{"compound": "amorphous InGaZnO4 (cooled at 3 K/ps)", "system": "O atom (bonded to 2 In and 1 Ga; to 2 In and 2 Ga without the defect; 2.62 Å from the defect) at an O vacancy (charge 0; the missing O was bonded to 3 Ga; nearest metals Ga at 1.7 Å, Ga at 1.9 Å, Ga at 2.4 Å, Ga at 2.8 Å and Zn at 3.3 Å)", "method": "r2SCAN", "remark": "such values missed their lab check; a learned potential made the glass", "nuclear quadrupole coupling constant C_Q of ¹⁷O [MHz]": 3.61, "quadrupolar asymmetry": 0.22}